Computed values

Sn2ZrSe4 (No. 55) was studied in r²SCAN+rVV10, where its atomic volume equals 28 Å³ per atom. GaBiO3 (No. 26) was studied in r2SCAN meta-GGA, where its bulk modulus K equals 104 GPa.